DFT results

Crystal  Symmetry  Method  Volume [Å³/atom]
rhombohedral ordered Cd0.5Zn0.5SnO3  R3, No. 146  PBE  12.7
rhombohedral LiMgMn3O8Zn  R3m, No. 160  PBEsol  9.8